First-principles data

Compound	Symmetry	System	Theory	Remark	Result
Al4NSb3	I-42m	+3% uniaxial strain along [110]	r2SCAN+SOC	-	mean atomic volume 23.2 Å³ per atom
Na2AgSn	#216	-	PET-OMAD-S (machine-learned potential)	-	mean atomic volume 21.5 Å³ per atom
lithium hydrogen selenide	#9	under uniaxial strain of +1.6% in the [001] direction	r2SCAN	without LO-TO splitting	highest Γ-point phonon frequency 2360 cm-1
MoPt3	Pmmn	+1.6% biaxial strain in the (100) plane	HSE06	without LO-TO splitting	highest Γ-point phonon frequency 195 cm-1